Calculated properties

* RuCo (R-3m): DFT-r2SCAN density of states within about 0.2 eV of the Fermi level 1.244 states/eV per atom, mean Fermi velocity 4.068 10⁵ m/s, spin polarisation near the Fermi level -9.72 %, largest spin moment on one atom 1.857 μB
* ordered Hf0.5Ti0.5Si (P2_1/m, no. 11), +2% uniaxial strain along [010]: BLYP density of states within about 0.2 eV of the Fermi level 0.258 states/eV per atom
* TaMoS2Se2 (P-6m2, no. 187), -3% biaxial strain in the (0001) plane: PBE+D3(BJ) density of states within about 0.2 eV of the Fermi level 0.604 states/eV per atom, energy relative to the unstrained cell 27.93 meV/atom, mean in-plane stress, positive in tension -7.563 GPa
* La2PdNiGa4 (Amm2, no. 38), -1% uniaxial strain along [010]: revPBE density of states within about 0.2 eV of the Fermi level 0.680 states/eV per atom, energy relative to the unstrained cell 0.690 meV/atom, uniaxial stress, positive in tension -1.179 GPa
* MnFe7 (P2/m, no. 10), +3% biaxial strain in the (001) plane, other dimensions held: DFT (LDA) density of states within about 0.2 eV of the Fermi level 1.077 states/eV per atom, spin polarisation near the Fermi level 41.70 %, largest spin moment on one atom 2.321 μB
* InGaNAs (P3m1): DFT-r2SCAN density of states within about 0.2 eV of the Fermi level 0.221 states/eV per atom
* Be2RuPt (P4/mmm, no. 123), at 4 GPa: r2SCAN+rVV10 density of states within about 0.2 eV of the Fermi level 0.561 states/eV per atom, mean Fermi velocity 5.247 10⁵ m/s
* Ni2Ge (P6_3/mmc, no. 194), at 20 GPa: DFT-PBE density of states within about 0.2 eV of the Fermi level 0.559 states/eV per atom
* NbTaRuCo5 (Pmm2, no. 25): DFT-PBEsol density of states within about 0.2 eV of the Fermi level 1.007 states/eV per atom
* CoAu2Cu (C2/m, no. 12), -1% biaxial strain in the (100) plane: DFT-PBEsol density of states within about 0.2 eV of the Fermi level 1.002 states/eV per atom, mean Fermi velocity 2.764 10⁵ m/s, spin polarisation near the Fermi level -70.09 %, largest spin moment on one atom 1.692 μB, energy relative to the unstrained cell 2.713 meV/atom, mean in-plane stress, positive in tension -2.982 GPa
* TiMoN2 (Pmm2, no. 25): DFT-PBEsol (remark: doubtful) density of states within about 0.2 eV of the Fermi level 0.081 states/eV per atom
* CaIn2 (P6_3/mmc, no. 194), +1.2% biaxial strain in the (0001) plane: DFT-r2SCAN density of states within about 0.2 eV of the Fermi level 0.137 states/eV per atom, energy relative to the unstrained cell 2.838 meV/atom, mean in-plane stress, positive in tension 1.378 GPa
* TiTaW2Mo4 (R-3m, no. 166), +1% biaxial strain in the (0001) plane: DFT-PBE density of states within about 0.2 eV of the Fermi level 0.622 states/eV per atom
* zinc-blende FeN (F-43m), -1.2% biaxial strain in the (001) plane: DFT-PBEsol density of states within about 0.2 eV of the Fermi level 0.648 states/eV per atom, mean Fermi velocity 3.659 10⁵ m/s, energy relative to the unstrained cell 1.672 meV/atom, mean in-plane stress, positive in tension -2.516 GPa
* Co2NiCu2Al5 (P4mm, no. 99), -0.75% biaxial strain in the (001) plane: DFT-PBEsol density of states within about 0.2 eV of the Fermi level 0.380 states/eV per atom, spin polarisation near the Fermi level 11.95 %, largest spin moment on one atom 0.383 μB, energy relative to the unstrained cell 1.029 meV/atom, mean in-plane stress, positive in tension -1.642 GPa
* CoAuSi2 (Pmn2_1, no. 31): DFT-PBEsol density of states within about 0.2 eV of the Fermi level 0.374 states/eV per atom
* RhCoPt2 (C2/m, no. 12), -1% uniaxial strain along [001]: DFT-PBE density of states within about 0.2 eV of the Fermi level 1.362 states/eV per atom, mean Fermi velocity 3.070 10⁵ m/s, spin polarisation near the Fermi level -17.66 %, largest spin moment on one atom 1.988 μB
* ordered Ta0.5Nb0.5Ru3 (P4/mmm, no. 123): SCAN density of states within about 0.2 eV of the Fermi level 1.110 states/eV per atom
* Cd2SSe (R-3m), on the lattice of Sn2SSe: DFT-PBE (remark: doubtful) density of states within about 0.2 eV of the Fermi level 0.130 states/eV per atom
* ZrMoN2 (P-3m1, no. 164): r2SCAN+rVV10 density of states within about 0.2 eV of the Fermi level 0.305 states/eV per atom, mean Fermi velocity 3.673 10⁵ m/s
* PbSiGe2 (Pmm2, no. 25): DFT-PBEsol density of states within about 0.2 eV of the Fermi level 0.076 states/eV per atom
* ZrNb3Si4 (Pm): DFT-PBEsol density of states within about 0.2 eV of the Fermi level 0.519 states/eV per atom
* TaC (F-43m, no. 216), +6.75% shear strain between [001] and [110]: WC density of states within about 0.2 eV of the Fermi level 0.375 states/eV per atom, mean Fermi velocity 6.715 10⁵ m/s
* Au2AgIn (P-6m2, no. 187): WC density of states within about 0.2 eV of the Fermi level 0.254 states/eV per atom, mean Fermi velocity 10.28 10⁵ m/s
* BeVN2 (P6_3/mmc, no. 194), on the lattice of BeMnN2: DFT-PBEsol density of states within about 0.2 eV of the Fermi level 0.604 states/eV per atom
* PtPdNi2Si2Ge2 (Pm, no. 6): DFT (LDA) density of states within about 0.2 eV of the Fermi level 0.350 states/eV per atom
* GaBAsBi (R3m, no. 160): rev-vdW-DF2 density of states within about 0.2 eV of the Fermi level 0.382 states/eV per atom
* Mn2Sb (P4/nmm, no. 129), no spin: WC density of states within about 0.2 eV of the Fermi level 1.387 states/eV per atom
* W3GeSi5 (Cm), +3% uniaxial strain along [010]: DFT (LDA) (remark: doubtful) density of states within about 0.2 eV of the Fermi level 0.099 states/eV per atom
* B2 TiCo: vdW-DF-cx density of states within about 0.2 eV of the Fermi level 1.154 states/eV per atom, mean Fermi velocity 3.227 10⁵ m/s, spin polarisation near the Fermi level 8.54 %, largest spin moment on one atom 0.677 μB
* zinc blende GaBi: rSCAN density of states within about 0.2 eV of the Fermi level 0.061 states/eV per atom
* Nb3Ge (Pm-3n, no. 223), on the lattice of V3Ge: rev-vdW-DF2 density of states within about 0.2 eV of the Fermi level 1.018 states/eV per atom